Simulation summary

Crystal & Symmetry & Case & Theory & Remark & γ$_{surf}$ [J/m²] \\
\hline
NiP3 & Im-3 & (310) surface, no spin & r2SCAN & - & 0.98 \\
AgNiLa$_4$ (331) & No. 216 & spin-paired calculation & r2SCAN & - & 0.86 \\
ε-CoSi (100) & - & spin-paired calculation & r2SCAN & - & 2.11 \\
ThPdSe$_2$ (10-1) & No. 14 & - & r2SCAN & may be polar & 0.71 \\
RuNi$_2$Ta (140) & No. 40 & spin-paired calculation & r2SCAN & - & 2.76 \\
Pt$_4$MoW (111) & No. 47 & - & r2SCAN & - & 2.50 \\
Zr$_2$CeN$_4$ (001) & No. 63 & - & r2SCAN & - & 1.39 \\
W$_2$Si (001) & No. 136 & - & r2SCAN & - & 2.32 \\